Simulation summary

* orthorhombic Ba2GeN (Pnma): DFT-r2SCAN bulk modulus 37 GPa
* orthorhombic Ba3GeCl2 (Immm): r2SCAN+rVV10 shear modulus 13 GPa, Young's modulus 33 GPa